First-principles data

r2SCAN predicts that Sr2Mg3S5 [Cmc21] has a net magnetization of 0.00 μB per atom. r2SCAN gives Li2MoTe3 [P-1] a net magnetization of 0.00 μB per atom. r²SCAN+U predicts that La2VO5 [P21/m] has a formation energy of -3.42 eV per atom. r²SCAN+rVV10 gives CoC [R-3m] a formation energy of 0.20 eV per atom. r²SCAN+rVV10 predicts that ordered Cr2Se0.5S2.5 [P1] (remark: the magnetic order is undecided) has a net magnetization of 0.00 μB per atom. HSE06 gives BaRu2O6 [P-31m] a calculated minimum direct band gap of 2.27 eV. r2SCAN predicts that GaRhF6 [P21/c] has a calculated band gap of 2.11 eV. r²SCAN+rVV10 gives the Tc2OBr2Cl4 (101) surface [C2/m] a specific surface energy of 0.18 J/m^2. r2SCAN gives SnSi3 [R-3m] a net magnetization of 0.00 μB per atom. r²SCAN+U predicts that ZnMnO2 [Cm] has a net magnetization of 0.00 μB per atom. r2SCAN predicts that the (10-11) surface of Mn3Al [P63/mmc] has a specific surface energy of 1.86 J/m^2. r²SCANh gives Ba3Sm2O6 [R-3c] a density of 6.58 g/cm3 and a ΔE vs. competing phases of 50 meV per atom.